Within DFT-r2SCAN, Ca2CrOsO6 (P21/c) is found to have a density of 6.25 g/cm³ and a cohesive energy of 5.72 eV/atom.